crystal  case  theory  remark  result
amorphous indium gallium zinc oxide with an atomic ratio of In:Ga:Zn = 4:2:3  O atom (bonded to 3 In and 1 Zn at 2.03 to 2.31 Å), melt-quench model no. 2, without defects  r2SCAN meta-GGA  such values missed their lab check; a learned potential made the glass  ¹⁷O quadrupole coupling constant (C_Q) -2.40 MHz; quadrupole asymmetry parameter η 0.64
low-density amorphous InGaZnO₄ (5.24 g/cm³)  O atom (bonded to 4 In at 2.16 to 2.23 Å), melt-quench model no. 8, without defects  r2SCAN with semicore states  such values missed their lab check; a learned potential made the glass  ¹⁷O quadrupole coupling constant (C_Q) 1.77 MHz
amorphous indium gallium zinc oxide with an atomic ratio of In:Ga:Zn = 2:1:2  O atom (bonded to 1 Ga and 3 Zn; 2.88 Å from the defect) at an O vacancy holding one H (charge -1; as H on metal; the missing O was bonded to 1 In, 1 Ga and 2 Zn; nearest metals Ga at 1.5 Å, In at 1.9 Å, Zn at 2.2 Å, In at 3.0 Å and In at 3.6 Å)  r2SCAN meta-GGA  such values missed their lab check; a learned potential made the glass; metals trap two of the electrons, and in HSE06 such forms are almost never as stable as charge +1  ¹⁷O quadrupole coupling constant (C_Q) -2.78 MHz; quadrupole asymmetry parameter η 0.81